crystal; space group; case; theory; remark; result
Pr2Sn2O7; Fd-3m; -; HSE06; -; "electronic permittivity 3.98; refractive index 1.99; birefringence 0.000; reflectance below the gap 0.110; electronic polarisability 18.1 Å³ per formula unit"
InB3O6; C2; -; r²SCAN; without LO-TO splitting; top optical phonon 1527 cm-1
Gd3FeAlS7; P6_3; -; r2SCAN and HSE06; -; "elastic constant (C11) 100 GPa; elastic constant (C12) 48.9 GPa; elastic constant (C13) 47.0 GPa; elastic constant (C33) 102 GPa; elastic constant (C44) 37.0 GPa"
α-copper(II) orthovanadate; -; -; r²SCAN; -; "rms displacement along one axis at 298 K (Cu) 0.108 Å; rms displacement along one axis at 298 K (V) 0.087 Å; rms displacement along one axis at 298 K (O) 0.109 Å"
BaSr2Cr2O8; C2; -; r2SCAN+U; -; volume 14.3 Å³/atom
thortveitite (scandium disilicate); C2/m; p-type carriers; r2SCAN+SOC; -; "highest power factor over relaxation time (300 K) 13 ×10¹⁰ W/(m K² s); highest power factor over relaxation time (600 K) 23 ×10¹⁰ W/(m K² s); highest power factor over relaxation time (900 K) 25 ×10¹⁰ W/(m K² s)"
FeOSe; P2_1/c; -; r²SCAN; -; net moment 0.00 μB/atom
Ba2LaSbO6; R-3; -; r²SCAN; -; calculated least direct gap with spin-orbit coupling 4.92 eV
Hg2GeSiP4; I-4; mobile electrons; r2SCAN+SOC; -; "highest power factor over relaxation time (300 K) 5.1 ×10¹⁰ W/(m K² s); highest power factor over relaxation time (600 K) 22 ×10¹⁰ W/(m K² s); highest power factor over relaxation time (900 K) 46 ×10¹⁰ W/(m K² s)"
Sr3HfRuO7; I4mm; -; r²SCAN; "has imaginary modes; without LO-TO splitting"; top optical phonon 718 cm-1
AgTeSe3; C2/m; -; HSE06+SOC; -; "undoped Seebeck coefficient (best conducting, 300 K) -15 μV/K; undoped Seebeck coefficient (best conducting, 600 K) -15 μV/K; undoped Seebeck coefficient (best conducting, 900 K) -18 μV/K; undoped Seebeck coefficient (second, 300 K) -327 μV/K; undoped Seebeck coefficient (second, 600 K) -243 μV/K; undoped Seebeck coefficient (second, 900 K) -216 μV/K"
FeCrV4O12; C2; -; r2SCAN+U; -; isochoric specific heat at 298 K 0.645 J/(g K)
farringtonite-type cobalt phosphate; -; -; r2SCAN+U; -; net moment 0.00 μB/atom
Mg4SnGe; R-3m; p-type carriers; r2SCAN+SOC; The undoped crystal's own electrons and holes change the coefficient by 10 μV/K or more up to 10¹⁹ per cm³ at 300 K, up to 10¹⁹ at 600 K and up to 10²⁰ at 900 K, and the second set's often at heavier doping and lower temperature too. Those values, of which some even have their sign reversed, hang on the gap, and on giving electrons and holes the same relaxation time. r2SCAN usually makes a gap too narrow. HSE06 gives these bands a gap of 0.13 eV; "Seebeck coefficient at 900 K (doping 1e+18 per cm³) -68 μV/K; Seebeck coefficient at 900 K (doping 1e+19 per cm³) -40 μV/K; Seebeck coefficient at 900 K (doping 1e+20 per cm³) 137 μV/K; Seebeck coefficient at 900 K (doping 1e+21 per cm³) 96 μV/K"
RbInTe2; I4/mcm; p-type carriers; HSE06+SOC; -; "Seebeck coefficient at 900 K (doping 1e+18 per cm³) 687 μV/K; Seebeck coefficient at 900 K (doping 1e+19 per cm³) 489 μV/K; Seebeck coefficient at 900 K (doping 1e+20 per cm³) 295 μV/K; Seebeck coefficient at 900 K (doping 1e+21 per cm³) 116 μV/K"
In2SnSe5; P1; -; r2SCAN+rVV10 and r2SCAN; signs depend on the cell's orientation; "piezoelectric strain coefficient (d11) -5.4 pC/N; piezoelectric strain coefficient (d12) -2.1 pC/N; piezoelectric strain coefficient (d13) 7.1 pC/N; piezoelectric strain coefficient (d14) -13.4 pC/N; piezoelectric strain coefficient (d15) 7.5 pC/N; piezoelectric strain coefficient (d16) -4.6 pC/N"